We ran PBEsol on r2SCAN+rVV10 geometries on an unsupported 6-cation-layer HfO2 (101) slab cleaved from the tetragonal P42/nmc phase (indexed on a 3.6 × 3.6 × 5.2 Å cell, bare, doped with 2 Sc for Hf and 1 O vacancy per 45 Å² cell, dopants in the middle layers) (remark: not checked against measurements; includes the doped film's leaving its phase) and found that its solution energy (taking up bixbyite Sc2O3 and giving off monoclinic HfO2) is -0.204 eV per Sc and its size of the change in the vacuum-level discontinuity caused by doping is 0.20 eV.